DFT results

crystal	space group	system	functional	result
Au3Zn7Cu	No. 8	-	DFT (r2SCAN)	N(E) within ~0.4 eV of E_F 0.209 states/eV per atom; Au3Cu8–Au3Zn8 mixing energy (C2/m endmembers as reference) -29.17 meV/atom
MgLaSn	No. 129	C_{i}^0 center, supercell of 24 atoms	DFT-PBEsol	N(E) within ~0.4 eV of E_F 0.618 states/eV per atom